{"formula": "Ir2Ti2Ca", "sg": "I4/mmm, no. 139", "case": "Ir_i (q = 0) defect, 25 atoms/cell", "xc": "r²SCAN+SOC", "density of states within about 0.4 eV of the Fermi level [states/eV per atom]": 0.572}
{"formula": "antiperovskite copper palladium nitride", "xc": "r²SCAN+SOC", "density of states within about 0.4 eV of the Fermi level [states/eV per atom]": 0.111}
{"formula": "Pd2IrTe6", "sg": "P-31m, no. 162", "case": "V_Te (q = 0) defect, 27 atoms/cell", "xc": "DFT-r2SCAN", "density of states within about 0.4 eV of the Fermi level [states/eV per atom]": 0.417}
{"formula": "MoNbTa2B4", "sg": "Amm2, no. 38", "case": "V_B (q = 0) defect (site 3 of 3), 24 atoms/cell", "xc": "DFT-PBEsol", "density of states within about 0.4 eV of the Fermi level [states/eV per atom]": 0.276}
{"formula": "Si11C3", "sg": "Cm, no. 8", "case": "As_Si defect (site 7 of 11), 1 out of 33", "xc": "DFT-r2SCAN", "density of states within about 0.4 eV of the Fermi level [states/eV per atom]": 0.138}
{"formula": "NiCo2FeB4", "sg": "Pm, no. 6", "case": "Ru_Fe defect, 1 out of 4", "xc": "optB86b-vdW", "density of states within about 0.4 eV of the Fermi level [states/eV per atom]": 0.400}
{"formula": "AlNi2Ti", "sg": "P6_3/mmc, no. 194", "xc": "HISS", "density of states within about 0.4 eV of the Fermi level [states/eV per atom]": 0.463}
{"formula": "W5Ge4Si6", "sg": "I4mm, no. 107", "case": "Bi_Ge defect (site 3 of 4), Bi doping level: 25%", "xc": "MS0", "density of states within about 0.4 eV of the Fermi level [states/eV per atom]": 0.392}
{"formula": "ZrIr2Cu", "sg": "P4/mmm", "case": "Au substituting for Ir, 6.25% Au", "xc": "vdW-DF-cx", "density of states within about 0.4 eV of the Fermi level [states/eV per atom]": 0.603}
{"formula": "Ga3BN2As2", "sg": "Cm, no. 8", "case": "V_Ga (q = 0) defect (site 2 of 3), 32 atoms/cell", "xc": "DFT-HSE06", "density of states within about 0.4 eV of the Fermi level [states/eV per atom]": 0.150}
{"formula": "PdTiMg", "sg": "P4/nmm, no. 129", "case": "Nb_Ti defect, 1 out of 8", "xc": "v2-sregTM", "density of states within about 0.4 eV of the Fermi level [states/eV per atom]": 0.566}
{"formula": "Cu2C3S3", "sg": "P-1, no. 2", "case": "Ga_C defect (site 1 of 3), 1 out of 12", "xc": "r²SCAN+SOC", "density of states within about 0.4 eV of the Fermi level [states/eV per atom]": 0.239}